Computed values

Crystal & Space group & Theory & DOS within ~0.4 eV of E_F [states/eV per atom] \\
\hline
RhCo2Ni3Al6 & Amm2 & WC & 0.506 \\